Calculations on Mg3Pd2RhY3 (P-62m) with DFT-PBEsol yield a lowest optical phonon at the zone centre (negative if imaginary) of 88.96 cm⁻¹.